- ordered AlSe$_{0.2}$S$_{0.8}$ [Immm]: HSE06 hybrid DFT calculated band gap 0.00 eV
- C14H4S12 [P-1], +1% uniaxial strain along [010]: DFT-LDA calculated band gap 0.99 eV
- Sr4Au3Sb [I4/mmm]: PET-MAD-S 1.6 (machine-learned potential) formation energy -0.90 eV per atom
- CsRhSe$_{2}$ [R-3m]: DFT-LDA (remark: without LO-TO splitting) highest zone-center phonon frequency 238 cm⁻¹
- ordered NiSi$_{0.5}$Ge$_{0.5}$ [Fm-3m], external pressure of 4 GPa: rev-vdW-DF2 density of states within about 0.2 eV of the Fermi level 0.424 states/eV per atom, mean Fermi velocity 6.276 10⁵ m/s
- wolframite-type MgWO$_{4}$, biaxially strained by +0.5% in the (001) plane: M06-SX calculated band gap 5.57 eV [measured: unstrained MgWO4 (wolframite, P2/c): band gap = 4.06 eV (direct, optical absorption)]
- MnGeS4 [C2/m]: r2SCAN+rVV10 net magnetic moment 0.49 μB per atom
- AgLiWO$_{4}$ [I-4]: PET-OMat-S (machine-learned potential) lowest optical phonon at the zone centre (negative if imaginary) 49.38 cm⁻¹
- Ge$_{7}$Si$_{4}$C$_{3}$ [R3m]: PET-OMat-S (machine-learned potential) lowest optical phonon at the zone centre (negative if imaginary) 44.79 cm⁻¹
- Mg$_{2}$SiTe$_{4}$ [I-42m]: DFT (PBEsol) lowest optical phonon at the zone centre (negative if imaginary) 42.69 cm⁻¹, mean electronic relative permittivity 6.781, long-wavelength refractive index (mean over directions) 2.604
- ordered Cd$_{0.875}$Zn$_{0.125}$Se$_{0.125}$Te$_{0.875}$ [R3m], biaxially strained by +2% in the (0001) plane: r2SCAN meta-GGA energy relative to the unstrained cell 5.669 meV/atom, mean in-plane stress, positive in tension 1.438 GPa
- SbSe$_{2}$ [C2/m], biaxially strained by +2% in the (001) plane: rVV10 volume 29.2 Å³ per atom
- K$_{2}$AuCuSe$_{2}$ [C2/m]: SG4 bulk modulus 16 GPa
- Ti$_{2}$Ag [I4/mmm], +0.75% [100] uniaxial strain: HSE06 hybrid DFT calculated band gap 0.00 eV
- Al6Se5S [P3m1], +1.5% biaxial strain in the (0001) plane: rev-vdW-DF2 mean electron effective mass 0.44 electron masses
- LaYTi2O6 [P4/mmm]: mBEEF density of states within about 0.2 eV of the Fermi level 0.444 states/eV per atom